rhombohedral BeZn4Te5 (R3m, #160) by DFT-PBEsol → total (electronic + ionic) dielectric constant 10.9
Rb2CdZnSb2 (P-6m2) by BEEF-vdW → frequency of the lowest Γ-point optical mode (negative values denote imaginary frequencies) 28.63 cm-1
orthorhombic K2CuAuO4 (Amm2, #38), on the lattice of Rb2CuAuO4 by MACE-MPA-0+D3(BJ) (machine-learned potential) (remark: without LO-TO splitting) → highest-frequency Γ mode without LO–TO splitting 608 cm-1
rhombohedral Zr2AlB6 (R-3m, #166) by DFT-PBEsol → calculated band gap 0.00 eV
monoclinic ordered Zr0.5Ti0.5Te2 (P2/m, #10), -3% uniaxial strain along [001], other dimensions held by HSE03+SOC (remark: doubtful) → density of electronic states g(E) within roughly 0.2 eV on either side of the Fermi level 0.245 states/eV per atom
tetragonal ordered CsMg0.5Cd0.5As (P-4m2, #115) by PET-OMAD-S (machine-learned potential) → frequency of the lowest Γ-point optical mode (negative values denote imaginary frequencies) 56.87 cm-1
trigonal VMn3Ge2C2 (P3m1, #156) by BEEF-vdW → density of electronic states g(E) within roughly 0.2 eV on either side of the Fermi level 0.494 states/eV per atom, spin polarization near the Fermi level -40.73 %, maximum spin magnetic moment on a single atom 2.054 Bohr magnetons
orthorhombic CoPt (Pmma, #51) by DFT-r2SCAN (remark: not the ground state) → net spin moment 0.00 μB per atom [experiment: CoPt (tetragonal, P4/mmm): saturation moment per atom 1.18 μB]